Calculated properties

Task: estimate the r²SCAN+rVV10 result for SrCuSn2Se4 (Cmcm).
Answer: resistivity times mean free path along worst axis 60.8 ×10⁻¹⁶ Ω m²

Q: What does DFT (r2SCAN) give for Ga8Au3Y3 (C2/m)?
A: The computed band gap with spin-orbit coupling is 0.00 eV.

Q: What does r²SCAN+rVV10 give for SrTe2 (Pnma)?
A: The mean electron mass is 0.46 m_e.

Task: estimate the DFT (r2SCAN) result for Fe3TaHf2 (P4/mmm).
Answer: resistivity times mean free path along worst axis 18.6 ×10⁻¹⁶ Ω m²

Q: What does r²SCAN+rVV10 give for C8H9F8N4NiSb (P4/nmm)?
A: The electrons per atom (filled shells, F 2p) is 5.6 and the band centre from the valence band top (filled shells, F 2p) is -4.67 eV.

Task: estimate the DFT (r2SCAN) result for FeB-type titanium monosilicide (Pnma) (remark: metallic, and in good metals electrons carry most of the heat).
Answer: electronic thermal conductivity by Wiedemann Franz at 300 K 35 W/(m K), bulk over shear modulus 1.46, longitudinal sound speed 8.33 km/s, transverse sound speed 4.98 km/s, mean sound speed 5.51 km/s, Debye temperature 669 K and minimum lattice thermal conductivity 1.7 W/(m K)

Task: estimate the DFT (r2SCAN) result for Pd8Al2S (C2/m).
Answer: computed band gap 0.00 eV

Task: estimate the r²SCAN+rVV10 shifted to the HSE06 gap result for Dy2SmRb3S6 (C2/m).
Answer: refractive index at long wavelengths 2.15, electronic permittivity 4.64, refractive index at 589 nm 2.25, birefringence at long wavelengths 0.092, birefringence at 589 nm 0.116 and Abbe number 15

Task: estimate the DFT (r2SCAN) result for WMoNi2P4 (P-6m2).
Answer: reflectance (450 nm) 50 %, reflectance (550 nm) 47 %, reflectance (633 nm) 47 % and reflectance (650 nm) 47 %

Q: What does r²SCAN+U give for FeTi2O10P2 (P21/c)?
A: The mean Bader basin volume (Fe) is 9.5 Å³, the mean Bader basin volume (Ti) is 7.1 Å³, the mean Bader basin volume (P) is 2.7 Å³ and the mean Bader basin volume (O) is 14.6 Å³.

Q: What does DFT (r2SCAN) give for Nb4Sr2Li2O13 (I4/mmm)?
A: The electron mass (in the ab plane) is 0.31 m_e.

Task: estimate the DFT (r2SCAN) result for rhombohedral sodium metaniobate (R3c).
Answer: mean Bader basin volume (Na) 8.1 Å³, mean Bader basin volume (Nb) 9.1 Å³ and mean Bader basin volume (O) 14.2 Å³

Q: What does DFT (r2SCAN) give for Sn2AuPtBa (P4/nmm)?
A: The interband ε2 (0.5 eV) is 42, the interband ε2 (0.75 eV) is 28, the interband ε2 (1 eV) is 23, the interband ε2 (1.25 eV) is 24, the interband ε2 (1.5 eV) is 22 and the interband ε2 (2 eV) is 14.

Task: estimate the DFT (r2SCAN) result for GaFe5P (P4/mmm).
Answer: resistivity times mean free path along worst axis 31.8 ×10⁻¹⁶ Ω m²

Task: estimate the DFT (r2SCAN) result for Cu3PdBa2Ge4 (P-4m2).
Answer: states at the Fermi level 0.48 per eV per atom

Q: What does DFT (r2SCAN) give for ScBa2TeO6 (Fm-3m)?
A: The mean Bader charge (Ba) is 1.59 e, the mean Bader charge (Sc) is 2.06 e, the mean Bader charge (Te) is 2.77 e and the mean Bader charge (O) is -1.34 e.

Q: What does hybrid DFT (HSE06) give for SnTlCsS3 (P-1)?
A: The computed least direct gap is 2.99 eV, the computed band gap with spin-orbit coupling is 2.67 eV and the computed least direct gap with spin-orbit coupling is 2.90 eV.

Task: estimate the DFT (r2SCAN) result for CoSc2Si (Amm2).
Answer: volume 17.4 Å³/atom

Task: estimate the DFT (r2SCAN) result for Ni5Se8 (F-43m).
Answer: mean Bader basin volume (Ni) 11.1 Å³ and mean Bader basin volume (Se) 23.3 Å³

Task: estimate the DFT (r2SCAN) result for Zn6Cu5Pd (Cmmm).
Answer: electrons per atom (filled shells, Pd 4d) 9.6, band centre from the Fermi level (filled shells, Pd 4d) -3.47 eV, electrons per atom (filled shells, Cu 3d) 9.8, band centre from the Fermi level (filled shells, Cu 3d) -3.34 eV, electrons per atom (filled shells, Zn 3d) 10 and band centre from the Fermi level (filled shells, Zn 3d) -7.70 eV

Task: estimate the DFT (r2SCAN) result for Fe7Ir (P4/mmm).
Answer: magnetisation 2.37 T and spin polarisation at Fermi level -55 %

Q: What does DFT (r2SCAN) give for Pt2PdSr2 (Immm)?
A: The reflectance (450 nm) is 44 %, the reflectance (550 nm) is 40 %, the reflectance (633 nm) is 42 % and the reflectance (650 nm) is 43 %.

Task: estimate the DFT (r2SCAN) result for AlCu4Mn (Cmmm).
Answer: plasma frequency 6.69 eV, rms Fermi velocity 9.00 ×10⁵ m/s, resistivity times mean free path 10.5 ×10⁻¹⁶ Ω m², lowest plasma frequency 6.04 eV, highest plasma frequency 7.05 eV and resistivity times mean free path along best axis 9.26 ×10⁻¹⁶ Ω m²

Q: What does r²SCAN + SOC give for MoVLiF6 (P-31c)?
A: The magnetic anisotropy constant is 0.11 MJ/m³, the magnetic anisotropy energy is 0.037 meV per magnetic atom and the spin magnetisation is 0.67 T.